We ran PBEsol (partly with r2SCAN force constants) + T-matrix on Mg_i in GaAs (gallium arsenide) (q = +2) (remark: not checked against measurements; the defect's scattering is probably a little low; a charged defect's resonance can depend on the cell's size) and found that its lowest resonant phonon-scattering frequency, sharp or broad, from the scattering phase shifts is 3.2 THz.
When Mo_C in 4H-silicon carbide (4H polytype, hexagonal C site, charge state +2, Mo relaxed off-center, resembling a vacancy-interstitial pair) is calculated with r2SCAN + T-matrix (remark: not checked against measurements; the defect's scattering is probably a little low; a charged defect's resonance can depend on the cell's size), the lowest resonant phonon-scattering frequency, sharp or broad, from the scattering phase shifts is 3.3 THz.
When Pt on Si's site in diamond cubic Si (space group Fd-3m) (neutral) is calculated with r2SCAN + T-matrix (remark: not checked against measurements; rough, as its electronic state depends on the k-points; rough, as an atom is too loosely held to be harmonic), the lowest resonant phonon-scattering frequency, sharp or broad, from the scattering phase shifts is 0.74 THz.
When Cr_Be in wurtzite beryllium oxide (space group P63mc) (defect charge -1, spin magnetic moment 5 μ_B) is calculated with HSE06 (partly with r2SCAN force constants) + T-matrix (remark: not checked against measurements; the defect's scattering is probably a little low; a charged defect's resonance can depend on the cell's size; leaves out scattering by the defect's spin or reorientation), the lowest resonant phonon-scattering frequency, sharp or broad, from the scattering phase shifts is 3.9 THz.